Computed values

PW91 predicts that orthorhombic NiFeB [Fmmm] has a calculated Eg of 0.00 eV.
PBE predicts that trigonal CuAgCo [P3m1] has a magnetization M of 0.00 μ_B/atom.
Stillinger-Weber (force field) gives rhombohedral Zn2STe [R3m] (+1.6% (0001) biaxial strain, out-of-plane dimension fixed) a frequency of the lowest Γ-point optical mode (negative values denote imaginary frequencies) of 84.66 cm-1.
PBE predicts that cubic TiHfSr2O6 [Fm-3m] (-1.2% [001] uniaxial strain) has a density ρ of 6.274 g cm⁻³, a mean nearest-neighbour (NN) spacing of 2.149 Å, a shortest bond length from Ti to its first coordination sphere of 1.942 Å, a first-shell Ti bond distance (max.) of 1.979 Å and an average transverse strain of 0.264 %.